{"compound": "L1₂-ordered AgPt3", "system": "+2.4% (001) biaxial strain", "method": "r²SCAN", "density of states within about 0.2 eV of the Fermi level [states/eV per atom]": 0.867, "mean Fermi velocity [10⁵ m/s]": 4.330, "mean in-plane stress, positive in tension [GPa]": 3.410}
{"compound": "TiHf2N2", "space_group": "No. 166", "method": "BEEF-vdW", "remark": "doubtful: the average over energy may be far from the value at the Fermi level itself, and can even change the other way", "density of states within about 0.2 eV of the Fermi level [states/eV per atom]": 0.487}
{"compound": "HfZr3Cu2", "space_group": "P4mm", "system": "on the lattice of HfZr3Au2", "method": "r²SCAN", "density of states within about 0.2 eV of the Fermi level [states/eV per atom]": 0.571}
{"compound": "Zn2PtSr", "space_group": "No. 166", "system": "at the lattice parameters of SrPtAl2", "method": "HSE", "density of states within about 0.2 eV of the Fermi level [states/eV per atom]": 0.383, "mean Fermi velocity [10⁵ m/s]": 7.255}